crystal	space group	case	theory	remark	result	experiment
Al3 Mo1 Ru2	P4/mmm	lattice parameters set to Ti₃MoRu₂ values	hybrid DFT (HSE06)	-	density of states N(E) averaged over approximately EF ± 0.2 eV 0.278 states/eV per atom	-
Cu1 Mo1 O4	Cmmm	-	DFT (LDA)	-	density of states N(E) averaged over approximately EF ± 0.2 eV 0.392 states/eV per atom; largest atomic spin magnetic moment 0.000 Bohr magnetons	-
Ge1 La1 Pd3	Imma	-	r²SCAN+rVV10	-	density of states N(E) averaged over approximately EF ± 0.2 eV 0.496 states/eV per atom	-
LaBi (lanthanum monobismuthide)	P4/mmm	lattice parameters set to LaSb values	SCAN	-	density of states N(E) averaged over approximately EF ± 0.2 eV 0.370 states/eV per atom	-
N5 Sc4 Zr1	I4/m	lattice parameters set to Y₄ZrN₅ values	WC	-	density of states N(E) averaged over approximately EF ± 0.2 eV 0.183 states/eV per atom	-
Y4Au2ZnGa	R-3m	-	hybrid DFT (HSE06)	-	density of states N(E) averaged over approximately EF ± 0.2 eV 0.496 states/eV per atom	-
SrCaP4	C2	-	HSE12	doubtful: the k-mesh, or the interpolation on it, may be too coarse	density of states N(E) averaged over approximately EF ± 0.2 eV 0.145 states/eV per atom	-
Ag1 Ge1 Li1 N2	P4̄m2	-	r²SCAN+SOC	-	density of states N(E) averaged over approximately EF ± 0.2 eV 0.067 states/eV per atom	-
AuSbTe2	Amm2	-	r²SCAN+rVV10	-	density of states N(E) averaged over approximately EF ± 0.2 eV 0.383 states/eV per atom; ⟨vF⟩ 8.863 10⁵ m/s	-
Ta3Co	Cmcm	on the lattice of Ta3Rh	DFT (PBEsol)	-	density of states N(E) averaged over approximately EF ± 0.2 eV 0.929 states/eV per atom; spin polarization P close to the Fermi level 23.45 %; largest atomic spin magnetic moment 1.006 Bohr magnetons	-
Cu2Sb-type MnAlGe	P4/nmm	-	DFT (LDA)	-	density of states N(E) averaged over approximately EF ± 0.2 eV 0.613 states/eV per atom; spin polarization P close to the Fermi level -20.93 %; largest atomic spin magnetic moment 2.120 Bohr magnetons	ordered moment 1.7 μB (Cu2Sb type, for Mn, M(I) site)
Na2 O4 Sc1 Ti1	P2/m	-	optB88-vdW	-	density of states N(E) averaged over approximately EF ± 0.2 eV 0.378 states/eV per atom; spin polarization P close to the Fermi level 84.09 %; largest atomic spin magnetic moment 0.740 Bohr magnetons	-
Al1 Ga3 Ti4	Pmm2	-	DFT (PBEsol)	-	density of states N(E) averaged over approximately EF ± 0.2 eV 0.748 states/eV per atom; VRH shear modulus G 64.01 GPa; VRH Young's modulus 164.2 GPa; VRH Poisson's ratio 0.282; aggregate compressional wave velocity VP 6.109 km/s; transverse sound velocity vt of the polycrystalline aggregate 3.365 km/s	-
CoRhBr6	R-3	-	LDA+U	-	density of states N(E) averaged over approximately EF ± 0.2 eV 0.802 states/eV per atom; spin polarization P close to the Fermi level 1.13 %; largest atomic spin magnetic moment 2.476 Bohr magnetons	-
Fe1 S6 V2	C2/m	uniaxially strained by +2% along [010]	r²SCAN+rVV10	-	density of states N(E) averaged over approximately EF ± 0.2 eV 0.323 states/eV per atom	-
Au1 Mg1 Sc1	P6̄2m	-	DFT (r2SCAN)	-	density of states N(E) averaged over approximately EF ± 0.2 eV 0.844 states/eV per atom	-